First-principles data

At the PBE+D3(BJ) level, a (111) thin film of SrBi3 (thickness ≈ 12 Å, Tl substituted for the outermost Bi) (remark: doubtful) shows an electronic DOS in a window of about ±0.2 eV centered on the Fermi energy of 0.367 states/eV per atom. At the DFT (LDA) level, orthorhombic W2GeSi3 (0 1 0) (Amm2, no. 38) (6.9 Å thin film) shows an electronic DOS in a window of about ±0.2 eV centered on the Fermi energy of 0.666 states/eV per atom. At the DFT-PBE level, a (100) thin film of barium monosilicide (thickness ≈ 8 Å, Ca substituted for the outermost Ba) shows an electronic DOS in a window of about ±0.2 eV centered on the Fermi energy of 0.672 states/eV per atom. According to DFT (LDA), tetragonal Zr2Zn (1 0 0) (I4/mmm, no. 139) (8.2 Å thin film) has an electronic DOS in a window of about ±0.2 eV centered on the Fermi energy of 1.187 states/eV per atom. According to DFT (r2SCAN), orthorhombic HfZrSi2 (0 1 0) (Pmc21, no. 26) (15.7 Å thin film) has an electronic DOS in a window of about ±0.2 eV centered on the Fermi energy of 0.528 states/eV per atom. According to DFT-PBEsol, the (11-20) surface of γ-MoC (P-6m2) (5.8 Å film) has an electronic DOS in a window of about ±0.2 eV centered on the Fermi energy of 0.559 states/eV per atom. According to DFT (r2SCAN), eta-Hf3N2 (R-3m) has an electronic DOS in a window of about ±0.2 eV centered on the Fermi energy of 0.254 states/eV per atom. According to DFT (LDA), trigonal AuInTe2 (P3m1, no. 156) has an electronic DOS in a window of about ±0.2 eV centered on the Fermi energy of 0.255 states/eV per atom. According to DFT (LDA), palladium (1 1 0) (13.9 Å thin film) has an electronic DOS in a window of about ±0.2 eV centered on the Fermi energy of 2.381 states/eV per atom. At the DFT (LDA) level, the (11-20) surface of FeCo2 (P-6m2) (6.1 Å film) shows an electronic DOS in a window of about ±0.2 eV centered on the Fermi energy of 1.107 states/eV per atom, a DOS spin polarization near EF of -46.13 % and a largest local magnetic moment (spin contribution) of 2.758 μB. At the RPBE level, the (010) surface of Ta6CN5 (Amm2) (9.1 Å film) shows an electronic DOS in a window of about ±0.2 eV centered on the Fermi energy of 0.464 states/eV per atom. At the DFT-PBE level, a (100) film of NbMnGe4 (about 8 Å thick ({001} on the underlying tetragonal axes), with Pb for the outermost Ge) shows an electronic DOS in a window of about ±0.2 eV centered on the Fermi energy of 0.840 states/eV per atom, a DOS spin polarization near EF of -17.62 % and a largest local magnetic moment (spin contribution) of 2.613 μB. At the DFT (LDA) level, Fe3CoB2 (Fmm2) shows an electronic DOS in a window of about ±0.2 eV centered on the Fermi energy of 0.787 states/eV per atom, a DOS spin polarization near EF of -1.33 % and a largest local magnetic moment (spin contribution) of 1.604 μB. According to DFT-PBEsol, the (100) surface of NbWMo (Fmm2) (7.9 Å film) has an electronic DOS in a window of about ±0.2 eV centered on the Fermi energy of 1.007 states/eV per atom. According to DFT-PBEsol, monoclinic PbBi (0 1 0) (P21/m, no. 11) (9.0 Å thin film) has an electronic DOS in a window of about ±0.2 eV centered on the Fermi energy of 0.420 states/eV per atom. At the RPBE level, trigonal HfTa2O6 (10-10) (P-3m1, no. 164) (12.6 Å thin film) shows an electronic DOS in a window of about ±0.2 eV centered on the Fermi energy of 0.373 states/eV per atom.